DFT results

formula	theory	remark	substitutional Sb energy relative to the most stable Sb site there [eV]	ΔE(Sb_Ru–V_Ru) vs. the lowest-energy Sb configuration there [eV]
Sb transport along the (112̄1)/[11̄00] symmetric tilt grain boundary in hexagonal close-packed Ru	RPBE	the same calculation in r2SCAN missed its lab check	0.00	1.15